Crystal	Symmetry	Theory	Bulk modulus K [GPa]
Sc3HfTe4	P-3m1, No. 164	r2SCAN	73